Simulation summary

With PBE0-D3(BJ)//ωB97X-D3(BJ), we obtain for the gas-phase silylation ScCp2Cl + SiH4 → Sc(SiH3)CpCl + CpH (remark: not checked against measurements) a 298 K reaction enthalpy of 206.6 kJ/mol.
With DLPNO-CCSD(T)/CBS//B3LYP-D4 plus ωB97M-V/SMD solvation, we obtain for the aqueous reaction H2O2 + GeF2(OH)(OSiH3) → GeF2(OH)(OOH) + SiH3(OH) (undissociated molecules at 1 mol/L in pure water, no explicit solvent) (remark: checked against only a few measurements) a ΔG_rxn at 25 °C of 25.8 kJ/mol.
With LAK on r²SCAN geometries, we obtain for an O atom (bonded to 1 Ga and 3 Zn; 2.80 Å from the defect) at an O vacancy holding one H (charge +1; as H on metal; the missing O was bonded to 2 Ga and 2 Zn; nearest metals Ga at 2.2 Å, Zn at 2.4 Å, Ga at 2.4 Å, Zn at 2.6 Å and Ga at 3.5 Å) in amorphous ternary oxide containing gallium and zinc in a mole ratio of 2 to 1 (remark: such values missed their lab check; a learned potential made the glass) a ¹⁷O quadrupole coupling C_Q (eQV_zz/h) of -2.19 MHz.
Calculations on a zero-bias MIM junction of FE HfO2(001) (Pca2_1) with W(110) on both sides (8 cation planes thick, bcc W strained to fit the film, abrupt single-domain model, polarization counted from cubic fluorite, with 1 O removed for each outermost cation at its top interface) with RPBE on r²SCAN+rVV10 geometries (remark: not checked against measurements; such voltages were far off in lab checks, mostly with the wrong sign) yield a built-in potential difference at zero D field (electron SBH, top minus bottom) of -0.76 V.